First-principles data

According to r2SCAN+rVV10, an Al atom (bonded to 3 C, and to 2 Ni of the surface) of intact adsorbed AlEt3 on bare (010) surface of NiSi (space group Pnma, b < a and b < c) (0.89 nm⁻² coverage) (remark: the thin slab distorts; the surface is metastable, as it has a lower form; at best metastable, as a reacted form is lower) has a shortest bond length Al-C of 1.98 Å, a longest bond length Al-C of 2.21 Å, a shortest bond length Al-Ni (to the surface) of 2.45 Å, a longest bond length Al-Ni (to the surface) of 2.59 Å and a height above the adsorbate-free surface's top heavy atom of 2.3 Å.

At the HSE06 ΔSCF on r2SCAN+rVV10 geometries level, an N atom (bonded to 2 H and C, and to Zn of the surface; donating an H bond to O) of intact adsorbed aniline on pristine am-InGaZnO4 surface (0.86 nm⁻² coverage) (remark: not checked against measurements; one small patch, and a learned potential made the glass) shows a core-level N 1s binding-energy shift (relative to N bonded to 2 H and C in gaseous aniline) of 1.26 eV.

At the DD-RSH-CAM level, Ru on Ta's site in Ta3N5 [Cmcm] (on the 8f site with 6 N neighbours at a mean 2.09 Å) shows an emission width at 300 K (hole capture at charge -1) of 0.45 eV.

At the PBEsol on r2SCAN geometries level, a Ti_Al center in RuAl [Pm-3m] (remark: not checked against measurements) shows a solution energy (against bulk Ti and bulk Al) of -0.58 eV.

According to transition-state theory on optB88-vdW//r2SCAN+rVV10, the reaction N-H* + Hf(NMe2)4 → N-Hf(NMe2)3* + HNMe2 (Hf(NMe2)4 = tetrakis(dimethylamido)hafnium) at a full inhibitor layer of pivalic acid (bound by tBuCOOH + NH2* → C5H9O2* + NH3; 3.4 per nm²), less one molecule per cell, on a-Si3N4 slab terminated by NH2 (4.3 nm⁻²) and NH (4.3 nm⁻²) (1.16 nm² supercell, gas pressure 10 Pa) (remark: not checked against measurements; its edge-sharing tetrahedra may be unusually reactive; one patch of a glass that a learned potential made; the slab has a lower form; with estimated vibrations) has a log10 of the net rate per site in s⁻¹, ignoring competing reactions (150 °C) of -25.3, a log10 of the net rate per site in s⁻¹, ignoring competing reactions (250 °C) of -21.7 and a log10 of the net rate per site in s⁻¹, ignoring competing reactions (350 °C) of -19.3.

At the r2SCAN on r2SCAN+rVV10 geometries level, an S atom (in a molecule with no bond to the surface; bonded to H and C; accepting 2 H bonds from O) of intact adsorbed BuSH on OH-terminated amorphous SiO2 (4.1 OH nm⁻²) (0.69 nm⁻² coverage) (remark: one small patch, and a learned potential made the glass; the surface is metastable, as it has a lower form) shows a Bader charge of S (ground state) of -0.04 e, a Bader charge of S (with the core hole, counting its charge) of -0.05 e and an adsorbate's gain of Bader electrons with the core hole (which overstates the charge transfer) of 0.11.

According to optB88-vdW//r2SCAN+rVV10, the reaction [C2H5O]* + Ru(tmm)(CO)3 → [C2H5O]Ru(tmm)(CO)2* + CO (Ru(tmm)(CO)3 = tricarbonyl(trimethylenemethane)ruthenium) at a full inhibitor layer of ethanol (bound by EtOH + OH* → C2H5O* + H2O; 5.9 per nm²), less one molecule per cell, on amorphous HfO2 with 6.7 OH per nm² (1.19 nm² cell) (remark: not checked against measurements; one patch of a glass that a learned potential made) has a reaction energy (from the separated reactants to the adsorbed products) of 1.39 eV and a reaction energy (from the separated reactants to the separated products) of 1.86 eV.

According to DFT-HSE06, a Mg_Sn center in rutile SnO2 (charge -1, spin 1/2, about Cs symmetry, nucleus: Sn with 6 O at 2.01 to 2.14 Å, 2.14 Å from the atom with the most spin) (remark: the isotropic part lacks core polarization) has a principal ¹¹⁹Sn hyperfine value (smallest in size) of 130 MHz, a principal ¹¹⁹Sn hyperfine value (middle in size) of 133 MHz and a principal ¹¹⁹Sn hyperfine value (largest in size) of 148 MHz.

According to DFT-r2SCAN, H interstitial in amorphous In-Ga-Zn-O (In:Ga:Zn = 1:3:6) (charge state -1, H bonded to Ga (1.59 Å), closest O 2.54 Å away from H) (remark: a learned potential made the glass; this method's wavenumbers just missed their lab check) has a highest harmonic wavenumber of H of 1806 cm-1 and a Bader charge of H of -0.46 e.

At the rev-vdW-DF2 level, Ta(NH2)Br* dissociation into TaBr* + NH2* on the nitrogen-terminated (10-11) surface of ε-TaN shows a Ta-N distance in the transition state (breaking bond) of 3.13 Å, a magnitude of the transition state's imaginary frequency (rigid slab) of 113 cm-1, a net Bader charge on the adsorbate in the transition state of 0.22 e and a zero-point correction to the forward barrier of -0.03 eV.

At the rev-vdW-DF2//r2SCAN+rVV10 level, the reaction HfCl4 → HfCl3* + Cl* at a full inhibitor layer of 1-hexene (bound by BuCHCH2 → C6H11* + ½ H2; 3.4 per nm²), less one molecule per cell, on bare W(110) surface (A = 1.48 nm² per cell) (remark: not checked against measurements; the inhibitors move aside, over an unknown barrier; the top may be a constrained point on the way into the layer) shows a transition-state energy (relative to the separated reactants) of -0.34 eV and a shift of the transition-state energy by the inhibitor (inhibited less uninhibited surface, each at its best site) of 2.28 eV.

According to DFT (LDA), wurtzite-type AlN with lanthanum substituted on 8.33% of the cation sites ((0001) film, -3% biaxial strain, one Al44La4N48 SQS) (remark: the same calculation in r2SCAN+rVV10 missed its lab check) has an electromechanical coupling kt² of 3.3 %.

At the r2SCAN+rVV10 level, the reaction InCl3(N2H4)* + N2H4(g) → InCl3(N2H4)2* at a top In atom (originally bonded to 5 O) on clean bixbyite In2O3(111) (surface area of 1.78 nm² per cell) (remark: not checked against measurements; a state may be metastable) shows a reaction energy of the ligand's uptake of -1.41 eV.

According to harmonic transition-state theory on r2SCAN+rVV10//rev-vdW-DF2, the reaction ring-C5* → CCCCC* on Rh(211) (ring-C5: a ring of bare carbon atoms) (remark: the same calculation in rev-vdW-DF2 missed its lab check on barriers; the surface itself rearranges; the slab's lower magnetic state isn't used) has a log10 of the forward rate constant in s⁻¹ (200 °C) of 8.4, a log10 of the forward rate constant in s⁻¹ (300 °C) of 9.3 and a log10 of the forward rate constant in s⁻¹ (400 °C) of 9.9.

At the DFT-HSE06 level, a Si dangling bond (backed by two Si and one O) near the interface of SiO2 on Si(001) (model 3) (0.8 Å deep in Si, measured from interface 2) (remark: one site in one model; this method failed its lab check) shows an effective correlation energy U (charge 0) of 0.75 eV.

At the CCSD(T)//ωB97X-D3(BJ) level, electron-impact cracking of MoF3 gas to MoF2⁺ + F + 2e⁻ (remark: not checked against measurements) shows a thermochemical threshold energy at 0 K of 14.26 eV.

At the ωB97M-V/SMD//B3LYP-D4 level, Si-C bond scission in Si(OH)3-CH3 (low-k SiCOH cluster model) by aqueous F⁻ in the presence of NH4⁺ (3 extra explicit H2O, [preassociated etchant] = 1 M, associative mechanism) (remark: this method missed its lab check) shows a Gibbs energy barrier at 25 °C (largest rise from the reactants or any minimum reached first) of 164.0 kJ/mol and a log10 of the Eyring rate per bond in s⁻¹ (25 °C, 1 mol/L of preassociated etchant) of -15.9.

According to r2SCAN+rVV10, antipolar orthorhombic (Pbca) HfO2 with Ca on 3.12% of the cation sites and compensating vacancies on 1.56% of the O sites (clamped to the polar phase's (001) plane at +2% biaxial strain, in its own lowest orientation, one quasi-random Hf31CaO63 cell) has an effective coordination number of Ca of 6.0, a mean bond length of Ca of 2.324 Å, an effective coordination number of Hf of 6.7, a mean bond length of Hf of 2.141 Å, an effective coordination number of O of 3.4 and a mean bond length of O of 2.141 Å.

According to one-shot HSE06 on r2SCAN+rVV10 orbitals and geometries, the 6-cation-layer brookite TiO2(100) slab in vacuum (bare slab, lateral cell dimensions optimized, areas based on the original cut, indices in the 9.2 × 5.4 × 5.1 Å basis) (remark: not checked against measurements; one-shot gaps come out too wide in this compound; the k-mesh can miss a band edge) has an electron affinity (from the bulk band edge, mean of both faces) of 4.56 eV.

At the r2SCAN + Boltzmann transport with a constant relaxation time level, CsCl-type LiAg (structure optimized with r2SCAN) (remark: this method missed its lab check on Hall coefficients for a constant mean free path) shows an ordinary weak-field Hall coefficient at 295 K (negative if electron-like) of -0.670 ×10⁻¹⁰ m³/C.

At the PBE0-D3(BJ)//ωB97X-D3(BJ) level, the gas-phase dissociative electron attachment e⁻ + ZnMe(OiPr) → ZnMe + OiPr⁻ (remark: not checked against measurements) shows a thermochemical threshold energy at 0 K of 1.99 eV.

At the HSE06 on r2SCAN geometries level, an In atom (bonded to 5 O at 2.06 to 2.30 Å) in amorphous ternary oxide containing indium and zinc in a mole ratio of 1 to 5 (non-defective cell, melt-quench realization 1) (remark: such values missed their lab check, which had only other elements; a learned potential made the glass) shows a quadrupole coupling C_Q of ¹¹⁵In of -236 MHz.

At the HSE06 on r2SCAN geometries level, a Ga atom (bonded to 4 O at 1.79 to 1.92 Å) in amorphous ternary oxide containing gallium and zinc in a mole ratio of 1 to 1 (non-defective cell, melt-quench realization 1) (remark: such values missed their lab check; a learned potential made the glass) shows a quadrupole coupling C_Q of ⁷¹Ga of 24.5 MHz.

At the r2SCAN+rVV10 level, a free-standing (111) film of 5 cation layers cut from cubic (Fm-3m) ZrO2 (at -3% biaxial strain, bare, held to its symmetry) (remark: not checked against measurements; keeps its phase only while its symmetry is held) shows a mean bond length in cation layer 1 (counted from the surface, mean of both faces) of 2.177 Å, a mean bond length in cation layer 2 (counted from the surface, mean of both faces) of 2.178 Å and a mean bond length in cation layer 3 (counted from the surface, mean of both faces) of 2.181 Å.

According to ωB97M-V//ωB97X-D3(BJ), the gas-phase dissociation Hacac → CH3C(OH)CHCO + CH3 (parent molecule: acetylacetone (enol)) (remark: not checked against measurements) has a bond dissociation energy at 0 K of 3.80 eV.

At the r2SCAN+rVV10 level, Nb,N-codoped monoclinic HfO2 (P21/c) with Nb on 6.25% of cation sites and N on 3.12% of anion sites (fully relaxed, single Hf30Nb2O62N2 SQS) shows a mean Born effective charge of Nb of 5.86 e, a mean Born effective charge of Hf of 5.18 e, a mean Born effective charge of O of -2.60 e and a mean Born effective charge of N of -3.15 e.

At the DFT-r2SCAN level, Se_Si-Cl_i in Si-I (q = +1, point group Cs) shows a bond length Cl-Si (at the defect, 64-site cell, one k-point) of 2.058 Å and a net spin moment of 0 μB.

At the harmonic transition-state theory on rev-vdW-DF2 level, the reaction Ru(EtCp)(dmpd)* → Ru(dmpd)* + (EtCp)* on Ru(0001) precovered with 10.1 H per nm² (1.59 nm² cell, dmpd: 2,4-dimethylpentadienyl) (remark: this method missed its lab check on clean surfaces' barriers; the layer rearranges into a higher form than its reference, and a lower one may exist; the search may have missed a lower arrangement of the layer; DFT didn't follow the whole path; the saddle is mainly another motion than the bond's breaking; may be too fast, as any rise to the separated fragments isn't counted) shows a log10 of the forward rate constant in s⁻¹ (200 °C) of -2.5, a log10 of the forward rate constant in s⁻¹ (300 °C) of 0.2 and a log10 of the forward rate constant in s⁻¹ (400 °C) of 2.1.

At the r2SCAN+rVV10 level, one In atom on free-standing monolayer h-BN with a Stone-Wales defect (where it lands from above) (remark: this method missed its lab check; the atom heals the defect) shows a height above the sheet's mid-plane of 3.00 Å.

At the RPBE ΔSCF on r2SCAN+rVV10 geometries level, an O atom (in HO2; bonded to O, and to Ti of the surface) of reacted O2 (turned into HO2 (with H from the slab, on Ti)) on (111)-oriented TiN with O on every N site of the next growth layer and H attached to one of every three such O atoms (1.08 nm⁻² coverage) (remark: not checked against measurements; an idealized termination; other products may be lower) shows a core-level O 1s binding-energy shift (relative to O bonded to 2 H in gaseous H2O, after adding the adsorbate-free surface's work function) of -4.93 eV.

According to ωB97M-V/SMD//B3LYP-D4, the aqueous oxidation of the Si-Si bond of SiH2(OH)-SiH2OH (a cluster model of silicon) by H2O2 (3 further explicit waters, etchant at 1 mol/L, multistep oxidation) (remark: this method missed its lab check; in ωB97M-V/SMD it lies below a neighboring minimum, so is no barrier from that side) has a Gibbs energy of the first transition state relative to the separated reactants (Si-O forms and 3 H transfers, 25 °C) of 81.7 kJ/mol and a Gibbs energy of the second transition state relative to the separated reactants (2 H transfers, 25 °C) of 82.4 kJ/mol.

At the DFT-r2SCAN level, an O_N center in wurtzite AlN (in the q = +1 charge state) shows a Bader charge of Al (mean over 4 atoms 2.0 Å from the defect's centre) of 2.41 e, a Bader charge of N (mean over 3 atoms 3.0 Å from the defect's centre) of -2.40 e and a Bader charge of N (mean over 8 atoms 3.1 Å from the defect's centre) of -2.40 e.